{"formula": "CaAg", "sg": "Cmcm", "case": "-0.5% biaxial strain in the (001) plane", "xc": "GGA-PBE", "D(E) averaged from about 0.2 eV below to about 0.2 eV above E_F [states/eV per atom]": 0.595, "⟨v_F⟩ [10⁵ m/s]": 5.579, "strain energy E_s [meV/atom]": 0.309, "mean in-plane stress σ_∥ (positive = tensile) [GPa]": -0.259}
{"formula": "Fe5Co3", "sg": "Im-3m", "xc": "MACE-MPA-0 (machine-learned potential)", "atomic volume [A^3/atom]": 12}